Calculated properties

According to DFT-r2SCAN, In3Zn8Ca3 [C2/m] has a density of states N(E) averaged over approximately EF ± 0.4 eV of 0.352 states/eV per atom.
According to r2SCAN+SOC, a Si-on-Ga substitution in Ga3Sc10As3 [P-62m] (1 in 6) has a density of states N(E) averaged over approximately EF ± 0.4 eV of 0.634 states/eV per atom.
According to DFT-PBEsol, an In-on-Sb substitution in SnNiRhLaSb [Cmme] (1 in 6) has a density of states N(E) averaged over approximately EF ± 0.4 eV of 0.572 states/eV per atom.
According to DFT-PBEsol, a Zr-on-Sc substitution in Zn2Ag3Sc [P63/mmc] (1 in 6) has a density of states N(E) averaged over approximately EF ± 0.4 eV of 0.513 states/eV per atom.
At the DFT-HSE06 level, a neutral vacant Ga site (11-fold site) in Ga4Mn3 [R-3m] (28-atom cell) shows a density of states N(E) averaged over approximately EF ± 0.4 eV of 0.352 states/eV per atom, a degree of spin polarisation around EF of -23.05 %, a cell spin magnetic moment of 42.82 μB and a maximum local spin moment of 3.872 μB.
According to vdW-DF-C09, B11 AuTi [P4/nmm] has a density of states N(E) averaged over approximately EF ± 0.4 eV of 0.595 states/eV per atom.
At the DFT-PBEsol level, Cu substituting for Pt (site 2 of 2) in Fe4Pt3Ni [P4/mmm] (16.7% Cu) shows a density of states N(E) averaged over approximately EF ± 0.4 eV of 0.784 states/eV per atom, a degree of spin polarisation around EF of -44.78 %, a cell spin magnetic moment of 25.09 μB and a maximum local spin moment of 2.802 μB.
According to DFT-PBEsol, Mo7RuN8 [P3m1] has a density of states N(E) averaged over approximately EF ± 0.4 eV of 0.391 states/eV per atom.
According to DFT-r2SCAN, a neutral O interstitial in MgLaScIn [F-43m] (32-atom cell) has a density of states N(E) averaged over approximately EF ± 0.4 eV of 0.665 states/eV per atom.
According to DFT-HSE06, a N-on-C substitution (site 2 of 3) in Al2VTi4C3 [R3m] (1 in 12) has a density of states N(E) averaged over approximately EF ± 0.4 eV of 0.280 states/eV per atom.
At the DFT-HSE06 level, a neutral vacant Zn site (9-fold site) in Zn3Zr2 [P4/mbm] (30-atom cell) shows a density of states N(E) averaged over approximately EF ± 0.4 eV of 0.387 states/eV per atom.
At the DFT-r2SCAN level, Ba9In4 [I4/m] shows a density of states N(E) averaged over approximately EF ± 0.4 eV of 1.103 states/eV per atom.
According to MS-PBEl, neutral interstitial Ne in Zn2Ni3Ba [P6/mmm] (36-atom cell) has a density of states N(E) averaged over approximately EF ± 0.4 eV of 0.487 states/eV per atom.
At the optB88-vdW level, neutral interstitial H in Nb2Ta [Cmmm] (24-atom cell) shows a density of states N(E) averaged over approximately EF ± 0.4 eV of 1.272 states/eV per atom.
According to MS-PBEl, TiHf3C3N [Amm2] has a density of states N(E) averaged over approximately EF ± 0.4 eV of 0.191 states/eV per atom.
According to DFT-HSE06, a Ge-on-Ga substitution in Ga2Zn4Ba3 [C2/m] (25% Ge) has a density of states N(E) averaged over approximately EF ± 0.4 eV of 0.564 states/eV per atom.
At the DFT-r2SCAN level, a Mg-on-Ti substitution in Cu2Ti [P6/mmm] (1 in 9) shows a density of states N(E) averaged over approximately EF ± 0.4 eV of 0.634 states/eV per atom.
At the DFT-HSE06 level, a La-on-Sr substitution in PdSrSb [I41md] (1 in 10) shows a density of states N(E) averaged over approximately EF ± 0.4 eV of 0.347 states/eV per atom.
At the DFT-r2SCAN level, TiAg4Al [Cmmm] shows a density of states N(E) averaged over approximately EF ± 0.4 eV of 0.432 states/eV per atom.
According to HSEsol, neutral interstitial Ga in Ga12TiY3 [P4/mmm] (32-atom cell) has a density of states N(E) averaged over approximately EF ± 0.4 eV of 0.336 states/eV per atom.
At the DFT-HSE06 level, Sn3TaTe4S2Se2 [Pm] shows a density of states N(E) averaged over approximately EF ± 0.4 eV of 0.210 states/eV per atom.
According to DFT-r2SCAN, a Sn-on-Ta substitution in Nb2TaGe6 [C222] (1 in 4) has a density of states N(E) averaged over approximately EF ± 0.4 eV of 0.357 states/eV per atom.
According to DFT-HSE06, a neutral vacant Hf site in Ti4HfC2N3 [R3m] (40-atom cell) has a density of states N(E) averaged over approximately EF ± 0.4 eV of 0.208 states/eV per atom.
According to DFT-HSE06, a Cd-on-Au substitution in AuLaBa2 [P4mm] (1 in 8) has a density of states N(E) averaged over approximately EF ± 0.4 eV of 1.049 states/eV per atom.
At the HISS level, a Hg-on-Al substitution in AlNi3Ca2Si4 [P-4m2] (1 in 4) shows a density of states N(E) averaged over approximately EF ± 0.4 eV of 0.280 states/eV per atom.
At the HISS level, In3PSb2 [P-3m1] shows a density of states N(E) averaged over approximately EF ± 0.4 eV of 0.385 states/eV per atom.
According to DFT-HSE06, In2Pt2Sr [P-1] has a density of states N(E) averaged over approximately EF ± 0.4 eV of 0.399 states/eV per atom.
At the DFT-r2SCAN level, Rh2Ru4NbTa [Pmm2] shows a density of states N(E) averaged over approximately EF ± 0.4 eV of 0.906 states/eV per atom.
According to DFT-HSE06, a neutral vacant La site in GaRhLa [P4/nmm] (24-atom cell) has a density of states N(E) averaged over approximately EF ± 0.4 eV of 0.523 states/eV per atom.
At the DFT-HSE06 level, a neutral Ti vacancy (6-fold site) in Ti3Si2 [P4/mbm] (30-atom cell) shows a density of states N(E) averaged over approximately EF ± 0.4 eV of 0.539 states/eV per atom.
According to LAK, a neutral vacant Ag site (next to 6 Ag and 6 Al) in Al7Ag5 [P2/m] (24-atom cell) has a density of states N(E) averaged over approximately EF ± 0.4 eV of 0.338 states/eV per atom.
According to HISS, L12 Ir3Ta [Pm-3m] has a density of states N(E) averaged over approximately EF ± 0.4 eV of 0.193 states/eV per atom.